DFT results

* half-Heusler FeTiTe, Co_{Fe}: a hydrogen-like model (on r²SCAN's band mass) (remark: a hydrogen-like estimate) dopant donor level below the CBM 0.01 eV, depth of the defect's deepest level from the nearer band edge 0.01 eV